Calculated properties

| Formula | Space group | Functional | Remark | Net moment [μB per atom] |
|---|---|---|---|---|
| PbFe₆O₁₀ | F23 | r2SCAN+U | - | 0.0 |
| Ba2CrRuO6 | R-3m | r2SCAN | - | 0.0 |
| Zn₃RuSe₈ | R3̄ | r2SCAN | - | 0.0 |
| CaTi₂Te₅ | P1̄ | r2SCAN | - | 0.0 |
| BaY₂S₄ | P4̄m2 | r2SCAN+rVV10 | - | 0.0 |
| FeGa₂Sn | Pnma | r2SCAN | - | 0.4 |
| NiPd₂F₆ | P4₂/mnm | r2SCAN+U | - | 0.0 |
| Ti₂AuGa | I4̄m2 | r2SCAN | the magnetic order is undecided | 0.5 |
| CrNi₈Si₂ | Immm | r2SCAN | - | 0.0 |
| NbPTe₃Se | P2 | r2SCAN+rVV10 | - | 0.0 |
| BaSrHf2N4 | P21/m | r2SCAN | - | 0.0 |
| Pd3TiO5 | P2/m | HSE06 | - | 0.0 |
| CaPm2TlN | P4/mmm | r2SCAN+rVV10 | 4f moments left out | 0.0 |
| Ti3Nb2Fe3Ru2Sb5 | Imm2 | PBEsol | the magnetic order is undecided | 0.1 |
| ordered MnGa₀.₅Al₀.₅ | P4/mmm | r2SCAN | - | 0.0 |
| BaPbSn | Pnma | r2SCAN+rVV10 | - | 0.0 |
| NiBi₃ | Pnma | r2SCAN+rVV10 | - | 0.0 |
| Cs₃Ba₂Mg₃I₁₃ | P6₃/m | r2SCAN | - | 0.0 |
| Co₂PdBi | I4/mmm | r2SCAN+rVV10 | - | 0.9 |
| AuGeP | P2₁3 | r2SCAN+rVV10 | - | 0.0 |
| MoOBr2 | C2/c | HSE06+D3 | - | 0.0 |
| BeCN₂ | Cmc2₁ | r2SCAN+rVV10 | - | 0.0 |
| SrGaS3 | Pbca | r2SCAN+rVV10 | - | 0.0 |
| K4NbB3N6 | Im-3m | r2SCAN | - | 0.0 |